Simulation summary

RbAgS3 (space group #15) was studied in HSE06, where its Rb–neighbour distance averaged over the 20 closest atoms equals 4.088 Å.